| crystal | symmetry | case | functional | result |
|---|---|---|---|---|
| trigonal BeMgAsH | P3m1 | on the lattice of MgBePH | HSE06 | theoretical band gap E_g 0.00 eV |
| BaSb | P-62m | - | optB86b-vdW | theoretical direct band gap 0.565 eV |
| rhombohedral Ga2CO | R-3m | - | optB86b-vdW | theoretical band gap E_g 0.00 eV |
| rhombohedral VSr3PO8 | R3m | at 2.5 GPa | PBEsol | softest optical mode frequency at q = 0 (negative if unstable) -65.32 1/cm |